Mo3Al [Pm-3n, No. 223], Al-site Ru
functional: r2SCAN + defect scattering theory
remark: not checked against measurements
residual resistivity in the dilute limit: 60.5 μΩ cm per at.%

the reaction AlH(iPr-amd)* → Al(iPr-amd)* + H* on Al-terminated θ-CuAl2(001), iPr-amd: N,N'-diisopropylacetamidinate
functional: optB88-vdW//rev-vdW-DF2
remark: this method puts whole depositions too far uphill
reaction energy (each species adsorbed separately): 0.45 eV

monoclinic HfO2 [P21/c], interstitial W, charge -1, spin 1/2, about C1 symmetry, nucleus: Hf with 7 O at 2.04 to 2.23 Å, 5.24 Å from the atom with the most spin
functional: DD-PBE0 on HSE06 geometries
remark: hardly checked against measurements for such a metal; the isotropic part lacks core polarization
isotropic ¹⁷⁷Hf hyperfine coupling a: 12.6 MHz
axial ¹⁷⁷Hf hyperfine coupling b (A∥ = a + 2b): 1.07 MHz

a-Si3N4 with an areal density of 4.3 per nm² for NH2 and 4.3 per nm² for NH, (cyclopentadienyl)tris(dimethylamido)hafnium adsorbed on a full inhibitor layer of butyltrihydroxysilane (bound by Si(nBu)(OH)3 + NH2* → SiC4H11O3* + NH3; 3.4 per nm²), slab cell with a surface area of 1.16 nm²
functional: r2SCAN+rVV10
remark: one patch of a glass that a learned potential made; the slab has a lower form
shortest distance from the molecule's H to an inhibitor's H: 2.13 Å
height of the precursor's Hf above the undisturbed layer's top heavy atom: 1.5 Å
net Bader charge of the adsorbed molecule: 0.03 e

one W atom on free-standing monolayer h-BN with a single B vacancy, where it lands, in a periodic sheet of 71 atoms
functional: r2SCAN+rVV10
highest filled level relative to the vacuum (on the atom's side): -4.06 eV
lowest empty level relative to the vacuum (on the atom's side): -1.99 eV

clean Si(100)-p(2×2) with buckled dimers, C atom (in C4H10AlO; bonded to 3 H and Al) of reacted AlMe2(OiPr) (split into C4H10AlO (on Si) and CH3 (on Si)), surface coverage 0.85 nm⁻²
functional: PBEsol ΔSCF on r2SCAN+rVV10 geometries
remark: not checked against measurements; other products may be lower
core-level C 1s binding-energy shift (relative to C bonded to 3 H and Al in gaseous AlMe2(OiPr)): -0.63 eV

aqueous cleavage of the Si-O bond of C6H18O3Si3 (SMILES C[Si]1(C)O[Si](C)(C)[O:2][Si:1](C)(C)O1, between its mapped atoms) by water, extra explicit H2O: 3, medium: pure water, path: associative, not the lowest found
functional: r2SCAN-D4/SMD//B3LYP-D4
remark: this method missed its lab check
Gibbs energy barrier at 25 °C (largest rise from the reactants or any minimum reached first): 136.4 kJ/mol

surface-bound CO on the (321) facet of molybdenum, lateral cell area: 1.11 nm²
functional: RPBE//rev-vdW-DF2
mean adsorption energy per adsorbate (negative if bound) (0.9 per nm²): -1.59 eV
mean adsorption energy per adsorbate (negative if bound) (5.4 per nm²): -1.56 eV
mean adsorption energy per adsorbate (negative if bound) (7.2 per nm²): -1.42 eV
mean adsorption energy per adsorbate (negative if bound) (9.0 per nm²): -1.33 eV
mean adsorption energy per adsorbate (negative if bound) (10.8 per nm²): -1.22 eV
mean adsorption energy per adsorbate (negative if bound) (14.4 per nm²): -1.02 eV

free-standing Hf0.5Zr0.5O2 slab (parent phase: monoclinic P21/c, orientation: (-111), cation layers: 6), Hf and Zr in alternate planes, bare, doped with 1 Si for Hf per 44 Å² cell, dopants in the second cation layer
functional: one-shot HSE06 on r2SCAN+rVV10 orbitals and geometries
remark: the same calculation in r2SCAN+rVV10 missed its lab check
segregation energy from the film's middle (negative if favorable): 0.007 eV per Si

product complex of the gas-phase reaction HfCp2Cl2 + SiH(NH2)3 → HfHCpCl2 + Si(NH2)3(cyclo[CHCHCHCHCH]), singlet; second reactant: a molecular model of a hydride on nitride; surface modeled: silicon nitride
functional: PW6B95-D3(BJ)//ωB97X-D3(BJ)
remark: not checked against measurements
enthalpy at 298 K relative to the separated reactants: 75.4 kJ/mol

layer of atomic O on the Al/Ir-terminated IrAl(110) surface, 5.9 × 10¹⁴ O atoms/cm²
functional: RPBE on rescaled rev-vdW-DF2 geometries
remark: the same calculation in rev-vdW-DF2 missed its lab check on pure metals
mean adsorption energy per O atom (O taken from gaseous H2O minus H2, negative if exothermic): -0.22 eV

acetylacetone (enol) adsorbed on bare cubic TaN(100), distorted, molecular adsorption, coverage 0.65 nm⁻²
functional: rev-vdW-DF2
remark: the thin slab distorts; the surface is metastable, as it has a lower form; at best metastable, as a reacted form is lower in r2SCAN+rVV10
shortest bond from adsorbate O to surface Ta: 2.10 Å

fluorinated MgO(111), with 13.1 bridging F per nm², recoil ejection of MgF from the surface, kick along the outward normal to the group MgF as a whole with ligands that it shared with its neighbours, which has 3 Mg-O, 2 Mg-F and 2 F-Mg bonds to the surface and whose Mg lies 0.96 Å below the highest atom, 0.91 nm² cell at 0 K
functional: DFT-r2SCAN
remark: not checked against measurements
frozen-atom removal energy (to take neutral MgF far away with every atom frozen): 11.01 eV

GaN (wurtzite), Sr content 12.5% and Zr content 12.5% of cation sites, stress-free, Ga36Sr6Zr6N48 SQS supercell, one configuration
functional: DFT-PBEsol
remark: not checked against measurements
longitudinal sound speed along c at open circuit: 6.56 km/s

(110) face of bare tungsten, ordered monolayer of the thiol C12H23F3S (R-SH → RS* + ½ H2, R = 12,12,12-trifluorododecyl), grafting density 4.72 molecules/nm², 1 per simulation cell
functional: rev-vdW-DF2
number of gauche bonds in the tails: 0 per cell
mean number of bonds to the surface: 3 per molecule
mean bond length from the molecule's S to the surface's W: 2.48 Å

amorphous InGaZnO4, O atom (bonded to 4 Zn; 2.90 Å from the defect) at interstitial H (charge -1; as H on metal; nearest metals Zn at 1.7 Å, In at 1.9 Å, Zn at 2.4 Å, In at 3.1 Å and Ga at 3.5 Å)
functional: HSE06 on r2SCAN geometries
remark: such values missed their lab check; a learned potential made the glass; usually not the lowest form at this charge
quadrupole coupling C_Q of ¹⁷O: 2.82 MHz

monoclinic (P21/c) HfO2 with Al on 12.5% of the cation sites and Nb on 12.5% of the cation sites, stress-free, one quasi-random Hf24Al4Nb4O64 cell
functional: r2SCAN+rVV10
effective coordination number of O: 3.2
mean bond length of O: 2.080 Å

porous OSG low-k dielectric (SiCOH) with Si:CH3 = 3:2 (represented by Si27C18O45H54), one Ne atom, lowest-energy site in one cell, centered 2.69 Å from the nearest atom of the pristine glass, shortest contact Ne–H 2.75 Å
functional: PBE0-D3(BJ) on r2SCAN+rVV10 geometries
remark: not checked against measurements; the glass is a bond-switching model
solution energy (from the free gas, negative if bound): -0.07 eV

NaTl [Cmcm], r2SCAN structure, axes c < b < a
functional: DFT-PBEsol
ballistic conductance per area (across the (001) plane): 0.504 ×10¹⁵ S/m²
ballistic conductance per area (across the (100) plane): 0.268 ×10¹⁵ S/m²
ballistic conductance per area (across the (010) plane): 0.528 ×10¹⁵ S/m²
ballistic conductance per area (across the (110) plane): 0.463 ×10¹⁵ S/m²
ballistic conductance per area (across the (101) plane): 0.485 ×10¹⁵ S/m²
ballistic conductance per area (across the (011) plane): 0.496 ×10¹⁵ S/m²

a-Ga-Zn-O (Ga:Zn = 1:2) containing an O_i defect, site with a peroxide configuration at q = 0, O–Ga = 1.89 Å and O–Zn = 1.98 Å on one O, O–Zn = 1.96 and 1.98 Å on the other
functional: DFT-HSE06
remark: a learned potential made the glass; not checked against measurements, and a related check on crystals missed; one site in one model
transition level above valence band (0/-2): 1.58 eV

the reaction MoH2Cp2* + H* → MoH2(Cp)* + CpH* on Si-terminated hexagonal MoSi2(10-11)
functional: rev-vdW-DF2
remark: DFT didn't follow the whole path
Mo-C distance in the transition state (breaking bond): 2.45 Å
C-H distance in the transition state (forming bond): 1.53 Å
magnitude of the transition state's imaginary frequency (rigid slab): 1039 cm-1
net Bader charge on the adsorbate in the transition state: -0.38 e
zero-point correction to the forward barrier: -0.11 eV

W_4/AlN(10-10) (clean surface), without surface reaction
functional: HSE06+D3(BJ)//r2SCAN+rVV10
remark: the same calculation in r2SCAN+rVV10 missed its lab check; the program warned about an electronic state
energy of the heaped or upright form less the flat-lying form: 0.62 eV

amorphous indium gallium zinc oxide with an atomic ratio of In:Ga:Zn = 2:1:1, 13 O atoms (those within 4 Å of the defect) at an O vacancy holding one H (charge +1; as H on metal; the missing O was bonded to 1 In, 1 Ga and 1 Zn; nearest metals Zn at 1.7 Å, In at 2.1 Å, Ga at 2.5 Å, Ga at 3.0 Å and Zn at 3.6 Å)
functional: DFT-r2SCAN
remark: not checked against measurements; a learned potential made the glass; includes a lasting rearrangement of the glass; without the cell's charged background, about 0.2 eV higher per unit of positive charge
mean initial-state O 1s binding-energy shift (relative to the same atoms without the defect): 0.21 eV

near-interface Si dangling bond (back bonds: 2 N, 1 O) in Si4O5N2 on Si(001), z = 4.1 Å into amorphous Si4O5N2, with z = 0 at interface 1
functional: TASK
remark: one site in one model; shallow levels aren't counted
stable charge across the gap of Si: 0.00 e

monoclinic ZrO2 [P21/c], vacancy of O, on the O site with 4 Zr neighbours at a mean 2.21 Å, net spin 1 μB at charge +1 and 0 μB at charge 0, in a metastable form at charge +1
functional: DFT-r2SCAN
remark: the host also self-traps holes; such values missed their lab check
emission width at 0 K (hole capture at charge 0): 0.49 eV

bilayer of α-In2Se3 (fourfold side down) in AbBcA CaAbC stacking, sites labeled bottom to top, uppercase for anions and lowercase for cations
functional: DFT (LDA)
remark: not checked against measurements; rough, as the gap is nearly or fully closed; a layer's own planes slip at some shifts, so it may keep its form only by symmetry
valence band maximum relative to the vacuum above: -6.485 eV
conduction band minimum relative to the vacuum above: -6.564 eV

zinc-blende AlAs [F-43m, No. 216], interstitial H neighboring As-site C, lowest-energy structure taken separately for each charge
functional: DD-r2SCAN
remark: not checked against measurements
lowest principal value of the elastic dipole (positive if it expands the crystal) (charge 0): -9.0 eV
middle principal value of the elastic dipole (positive if it expands the crystal) (charge 0): -9.0 eV
highest principal value of the elastic dipole (positive if it expands the crystal) (charge 0): -1.8 eV

gaseous Mo(EtCp)(CO), name: carbonyl(ethylcyclopentadienyl)molybdenum
functional: ωB97M-V//ωB97X-D3(BJ)
ground-state spin multiplicity: 2

CH3N(C)CH2C + O → CH3N(C)CHC + OH reaction with all species adsorbed on Ni(111)
functional: harmonic transition-state theory on optB88-vdW//rev-vdW-DF2
remark: the same calculation in rev-vdW-DF2 missed its lab check on barriers
log10 of the forward rate constant in s⁻¹ (200 °C, per site at unit coverages): 2.2
log10 of the forward rate constant in s⁻¹ (300 °C, per site at unit coverages): 4.1
log10 of the forward rate constant in s⁻¹ (400 °C, per site at unit coverages): 5.4
log10 of the backward rate constant in s⁻¹ (300 °C, per site at unit coverages): 5.1

RuAl [Pm-3m, No. 221], Al vacancy
functional: DFT-PBEsol
remark: not checked against measurements; its lowest form is Ru vacancy plus Ru on Al's site; uses lower magnetic states in which it wasn't relaxed
binding energy (positive if they attract) (Ru vacancy and Ru on Al's site): 0.18 eV

gaseous ZrCpH, name: (cyclopentadienyl)hydridozirconium
functional: CCSD(T)//ωB97X-D3(BJ)
remark: not checked against measurements; a ground state's spin is unsure
adiabatic electron affinity: 0.55 eV
anion vertical detachment energy: 0.54 eV

reaction Ru(C6H6)(tmm)(g) + 10/3 HCHO(g) → Ru(s) + 5 C2H2(g) + 10/3 CO(g) + 13/3 H2(g), tmm: trimethylenemethane
functional: RPBE//rev-vdW-DF2
remark: this method missed its lab check, putting depositions too far uphill
electronic reaction energy: 10.45 eV
reaction free energy with each gas at 1 bar (200 °C): 3.33 eV
reaction free energy with each gas at 1 bar (300 °C): 2.10 eV
reaction free energy with each gas at 1 bar (400 °C): 0.85 eV